Fe2Co3Pt4 [C2/m], (001) surface, 15.0 Å film
functional: DFT (LDA)
remark: doubtful: it includes the strain energy of another functional's geometry
surface formation energy: 3.21 J/m²